SevenNet-l3i5 (machine-learned potential) predicts that monoclinic SnSiO4 (P2) has a volume of 15.9 Å³/atom.